Simulation summary

According to PBEsol, Al2Ga2GeO8 in C2/m, no. 12 has a mean electron effective mass of 0.34 electron masses.
At the PBE+D3(BJ) level, a 2D sheet of BiSb3Se4Te2 in Pm, no. 6 (1 layer thick) shows a mean electron effective mass of 0.10 electron masses.
According to r2SCAN, AsBiK2S6Sn in P3, no. 143 (remark: doubtful) has a mean electron effective mass of 0.94 electron masses.
At the PBEsol level, MgZnCd2F8 in Immm shows a mean electron effective mass of 0.46 electron masses.
According to LDA (VWN), AsI3 in R-3, no. 148 has a mean electron effective mass of 0.45 electron masses.
According to LDA, Br3CdISn in Cm, no. 8 has a mean electron effective mass of 0.54 electron masses.
According to rVV10, Ge4SSe3 in R3m, no. 160 has a mean electron effective mass of 0.34 electron masses.
According to PBE+D3(BJ), a 2D sheet of alpha-O5V2 (1 layer thick) has a mean electron effective mass of 2.40 electron masses.
At the r2SCAN level, AlInGa6P4As4 in P1 (remark: doubtful) shows a mean electron effective mass of 0.11 electron masses.
According to PBEsol, HfMg2O6Zr in R3, no. 146 has a mean electron effective mass of 2.20 electron masses.
At the TPSS level, HfO8Zr3 in P1, no. 1 shows a mean electron effective mass of 1.84 electron masses.
According to PBE+D3(BJ), AsSb3Sc4Se8Te4 in R3m, no. 160 has a mean electron effective mass of 0.44 electron masses.